At the HSE06+D3(BJ)//r2SCAN+rVV10 level, Rh_4 on single-layer MoSe2 (unreacted with the surface) (remark: the same calculation in r2SCAN+rVV10 missed its lab check; the flat form isn't level) shows an energy of the heaped or upright form less the flat-lying form of -0.66 eV. According to LC-ωPBE, a •N≡Ga3 center near the SiO2 interface with polar GaN surfaces (0.8 Å into the GaN from interface 2, the N face, (000-1), of GaN against SiO2, total charge 0, reaction: N• + H2 → N-H + H) (remark: one path at one site in one model; not checked against measurements) has an energy of the initial state relative to the neutral dangling bond alone and H2 in the gas of 0.02 eV, an energy of the final state relative to the neutral dangling bond alone and H2 in the gas of -0.55 eV and a reaction energy from separated reactants to separated products of -0.57 eV. At the HSE06 on r2SCAN geometries level, an In atom (neighbours O at 2.01, 2.06, 2.08 and 2.09 Å; nearest metal Ga at 3.20 Å; 2.88 Å from the defect) at interstitial H (charge 0; as H on metal; nearest metals Zn at 1.7 Å, Ga at 2.0 Å, In at 2.9 Å, In at 3.0 Å and Ga at 3.2 Å) in amorphous phase of In-Ga-Zn-O with 2:1:2 cation stoichiometry (remark: a learned potential made the glass; the structure isn't a minimum in HSE06; this form is never the stable one in HSE06) shows a net s spin on the atom (in its PAW sphere) of -0.001 electrons, a net p spin on the atom (in its PAW sphere) of -0.001 electrons and a net d spin on the atom (in its PAW sphere) of 0.000 electrons. According to ωB97M-V//ωB97X-D3(BJ), the homogeneous gas-phase protolytic reaction between ZrCl4 and H2O2 producing Zr(OOH)Cl3 and HCl (remark: this method missed its lab check on transition metals' reaction enthalpies) has a reaction enthalpy at 298 K of -2.8 kJ/mol, a Gibbs energy of reaction at 100 °C and 1 bar of -2.1 kJ/mol, a Gibbs energy of reaction at 200 °C and 1 bar of -1.9 kJ/mol, a Gibbs energy of reaction at 300 °C and 1 bar of -2.0 kJ/mol and a Gibbs energy of reaction at 400 °C and 1 bar of -2.1 kJ/mol. According to transition-state theory on optB88-vdW//r2SCAN+rVV10, the reaction CHO2* + H2 → HCOOH + H* at a full inhibitor layer of HCOOH (bound by HCOOH + OH* → CHO2* + H2O; 1.4 per nm²) on methylated amorphous SiO2 with 2.8 Si-CH3/nm² and 1.4 OH/nm² (model of SiOCH) (1.45 nm² cell, gas at 10 Pa) (remark: r2SCAN+rVV10 missed its lab check on layers' densities and losses; one patch of a glass that a learned potential made; the loss may only thin the layer; the slab may have a lower form) has a log10 of the net rate per site in s⁻¹, ignoring competing reactions (150 °C) of -19.7, a log10 of the net rate per site in s⁻¹, ignoring competing reactions (250 °C) of -15.6, a log10 of the net rate per site in s⁻¹, ignoring competing reactions (350 °C) of -12.8 and a log10 of the net rate per site in s⁻¹, ignoring competing reactions (450 °C) of -10.7. At the transition-state theory on optB88-vdW//r2SCAN+rVV10 level, RuO4 adsorbed on a full inhibitor layer of acetic acid (bound by AcOH → C2H3O2* + ½ H2; 6.7 per nm²) on pristine Cu(111) (1.48 nm² cell, gas at 10 Pa) (remark: not checked against measurements; the adsorbed precursor is ionized, so this holds only at about one per cell; with estimated vibrations) shows a log10 of the equilibrium fractional coverage by the intact molecule, ignoring reactions (250 °C) of -4.1. According to r2SCAN on r2SCAN+rVV10 geometries, an I atom (in H2ISi; bonded to Si) of reacted SiH2I2 (split into H2ISi (on O) and I (on Zn)) on bare amorphous InGaZnO4 (coverage 0.86 per nm²) (remark: one small patch, and a learned potential made the glass; other products may be lower) has a Bader charge of I (ground state) of -0.57 e, a Bader charge of I (with the core hole, counting its charge) of 0.12 e and an adsorbate's gain of Bader electrons with the core hole (which overstates the charge transfer) of 0.16. According to PBEsol on r2SCAN geometries, substitutional ruthenium on an tantalum site in a-Ta40W35Si25 (mean over sites) (remark: not checked against measurements; a learned potential made the glass; only 2 sites gave a value; sites were chosen for an easy hop of the host's atom) has a binding energy to a neighbouring Ta vacancy (positive if they attract) of -0.13 eV, a barrier to hop into a neighbouring Ta vacancy of 1.11 eV and an activation energy of the vacancy hop relative to Ta's own (barrier difference less binding) of 0.36 eV. At the r2SCAN ΔSCF on r2SCAN+rVV10 geometries level, an O atom (bonded to C, and to Ge of the surface) of intact adsorbed HCOOH on bare Ge(100), with buckled dimers (p(2×2)) (coverage 0.78 per nm²) (remark: less sure, as electrons probably drifted into a level that the hole pulls down) shows a core-level O 1s binding energy (from the vacuum level of the adsorbate-free surface, calibrated to one measured line) of 538.00 eV. According to r2SCAN-D4//PBE0-D3(BJ), the gas-phase reaction ZrF4 + NH3 → ZrF3(NH2) + HF (remark: not checked against measurements) has a reaction enthalpy at 298 K of 115.9 kJ/mol. According to r2SCAN+rVV10, wurtzite AlN with In on 8.33% of the cation sites, with the dopants confined to every second basal plane (stress-free, Al44In4N48 cell, uniform polarization reversal through the layered hexagonal structure) (remark: this method missed its lab check; real films switch at far lower fields) has an intrinsic coercive field from the path's steepest slope (forward) of 35.3 MV/cm and an intrinsic coercive field from the path's steepest slope (backward) of 35.3 MV/cm. According to DFT-HSE06, a Si dangling bond (backed by three Si, a centre of the Pb family) near the interface of structural model 3 of the Si(001)/SiO2 interface (0.9 Å into the Si from interface 1) (remark: one site in one model; one charge is only metastable; this method failed its lab check) has a vertical level above valence band of Si (charge +1 to 0) of 0.28 eV, a relaxation energy after the vertical transition (charge +1 to 0) of 0.29 eV and a mass-weighted displacement ΔQ between the charge states (+1/0) of 2.4 amu^½ Å. According to LAK, KHgAs in P63/mmc (r2SCAN structure) (remark: without dispersion, so weakly bound layers or chains may lie too far apart; its Fermi surface is small, so slight doping could change this greatly; it has a gap, or nearly one, in some functional, so may be no metal) has a product ρλ of resistivity and mean free path (constant mean free path, along a) of 320 ×10⁻¹⁶ Ω m², a product ρλ of resistivity and mean free path (constant mean free path, along c) of 5590 ×10⁻¹⁶ Ω m² and a product ρλ of resistivity and mean free path (constant mean free path, from the conductivity's mean over directions) of 467 ×10⁻¹⁶ Ω m². According to CCSD(T)//ωB97X-D3(BJ), the gas-phase reaction WF6 + Si(CH3)(OSiH3)3 → W(CH3)F5 + SiF(OSiH3)3 (second reactant: a molecular model of a methyl; surface modeled: a low-k organosilicate) (remark: not checked against measurements) has a reaction enthalpy at 298 K of 14.9 kJ/mol. At the DFT-HSE06 level, a pair made of gallium on a lattice site and interstitial iron (Ga_Si–Fe_i) in diamond cubic Si (charge 0, spin 3/2, about C3v symmetry, nucleus: Si with 1 Ga at 2.33 Å and 3 Si at 2.34 Å, 4.82 Å from the atom with the most spin) (remark: the isotropic part lacks core polarization) shows a principal ²⁹Si hyperfine value (smallest in size) of -3.19 MHz, a principal ²⁹Si hyperfine value (middle in size) of -3.19 MHz and a principal ²⁹Si hyperfine value (largest in size) of -4.20 MHz. According to r2SCAN-D4//rev-vdW-DF2, solid V(acac)2O (molecular crystal, space group P-1, 2 formula units per primitive cell) (remark: the same calculation in rev-vdW-DF2 missed its lab check on differences between like compounds) has a static sublimation energy (no vibrations) of 138.7 kJ/mol, a sublimation enthalpy at 298 K of 133.4 kJ/mol and a D4 dispersion part of the static sublimation energy of 65.2 kJ/mol. According to ωB97M-V/SMD//B3LYP-D4 with 12 explicit outer waters plus a DLPNO-CCSD(T) correction found without them, the aqueous equilibrium [Sc(H2O)7]³⁺ + NH3 ⇌ [Sc(NH3)(H2O)7]³⁺ (remark: the same calculation in ωB97M-V/SMD missed its lab check; the method's mean absolute error on like measurements is 2.3 log units) has a log10 of the binding constant at 25 °C of 1.5. According to r2SCAN+rVV10, the reaction Si-O + HF → Si-F + H-O of one molecule with one Si-O bond in amorphous SiOₓ with x = 1.5 (modelled as Si44O66) (at one 1.66 Å bond picked for a low transition state, with the attacked Si bonded to 3 O and 1 Si, and the leaving O to 2 Si at an angle of 121° to the bond, with the molecule beside it, before it reacts) (remark: the glass is a bond-switching model) has a Bader charge of the attacked Si of 2.24 e, a Bader charge of the leaving O of -1.63 e, a Bader charge of the molecule's F of -0.80 e and a Bader charge of the transferred H of 0.76 e. At the rev-vdW-DF2 level, CH2NH2 adsorbed on Si-terminated C49-TiSi2(021) (axes a < c < b) shows a shortest bond from adsorbate C to surface Si of 1.92 Å, a shortest bond from adsorbate N to surface Ti of 2.27 Å, a C-H bond length within the adsorbate of 1.10 Å, a C-N bond length within the adsorbate of 1.48 Å and a N-H bond length within the adsorbate of 1.03 Å. At the DFT-r2SCAN level, off-center F on Al's site in Al3Nb in I4/mmm (the 2b Al site, D022 structure) (remark: not checked against measurements) shows a formation energy relative to that of F's most stable site (extreme Al-rich limit, where a native defect costs no energy) of 3.61 eV, a formation energy relative to that of F's most stable site (extreme Nb-rich limit, where a native defect costs no energy) of 0.04 eV and a formation energy relative to that of F's most stable site (chemical potentials midway between their two extremes) of 1.42 eV. At the r2SCAN-D4//ωB97X-D3(BJ) level, neutral loss of PF3 on electron ionization of gaseous Rh(PF3)4 (products: Rh(PF3)3⁺ + PF3 + 2 e⁻) (remark: not checked against measurements) shows a thermochemical threshold energy at 0 K of 8.83 eV. According to PBEsol (partly with r2SCAN force constants) + T-matrix and Boltzmann transport, a hafnium atom occupying a boron lattice site (HfB) in cubic BAs in F-43m (charge +1, Hf relaxed off the site, no free-carrier scattering) (remark: the same calculation in r2SCAN missed its lab check on dopants that give free carriers; from a small supercell, whose images affect the defect strongly) has a lattice thermal conductivity at 300 K (1e17 defects/cm³) of 1210 W/(m K), a lattice thermal conductivity at 300 K (1e18 defects/cm³) of 942 W/(m K), a lattice thermal conductivity at 300 K (1e19 defects/cm³) of 340 W/(m K) and a lattice thermal conductivity at 300 K (1e20 defects/cm³) of 81.9 W/(m K). At the detailed balance with unit sticking on rev-vdW-DF2 level, surface-bound Al(N(CH3)2)2Br on Al3Ta(110) with aluminum termination (remark: this method missed its lab check on binding energies) shows a log10 of the desorption rate constant in s⁻¹ (200 °C) of -12.8, a log10 of the desorption rate constant in s⁻¹ (300 °C) of -7.1 and a log10 of the desorption rate constant in s⁻¹ (400 °C) of -3.1. At the r2SCAN on r2SCAN+rVV10 geometries level, the bare Ru(0001) surface shows a work function of 5.05 eV.